Calculated properties

At the r²SCAN level, ordered In₀.₆Al₀.₄P in I-4m2 shows a formation enthalpy of -0.51 eV/atom. At the r²SCAN level, ZnIn₂Cl₄ in C2/m (remark: doubtful: it includes the strain energy of another functional's geometry) shows a formation enthalpy of -1.12 eV/atom. At the PET-OMAD-S (machine-learned potential) level, CuHg₂GaS₄ in I-4 shows a formation enthalpy of -0.40 eV/atom. At the r²SCAN level, Ag₃ZrF₇ in Cm shows a formation enthalpy of -2.49 eV/atom. According to r²SCAN, PbCl2-type calcium dichloride has a formation enthalpy of -2.69 eV/atom. Experiment gives CaCl2 (Pnnm) a formation enthalpy of -795.8 kJ/mol, or -2.749 eV/atom. According to PBEsol+D3(BJ), MgGeAsP in I212121 has a formation enthalpy of -0.22 eV/atom. At the WC level, La4Ga2Si3Ge3 in C2 (remark: doubtful: it includes the strain energy of another functional's geometry) shows a formation enthalpy of -0.73 eV/atom. According to HSE06, Zr₄C₃N in Pm-3m has a formation enthalpy of -1.28 eV/atom. At the r²SCAN level, MoNi6In in P4/mmm shows a formation enthalpy of -0.04 eV/atom. According to PET-OMAD-S (machine-learned potential), Sn₆Se₅Te in C2/m has a formation enthalpy of -0.41 eV/atom. According to AM05, W₂Re in Cmmm (remark: doubtful: it includes the strain energy of another functional's geometry) has a formation enthalpy of 0.07 eV/atom. At the PET-OMat-S (machine-learned potential) level, NaPt₂Se₃ in R-3m shows a formation enthalpy of -0.58 eV/atom.